Simulation summary

Compound; Case; Theory; Remark; +2/+1 CTL relative to the ZnO VBM [eV]; +1/0 CTL relative to the ZnO VBM [eV]
an O vacancy near the interface of amorphous Al2O3 on ZnO(11-20); 2.4 Å into the ZnO from interface 2, at a site bonded to 4 Zn; HISS; "one site in one model; a metastable level in HSE06; not converged with the cell's size; the same calculation in HSE06 missed its lab check"; 2.79; 2.43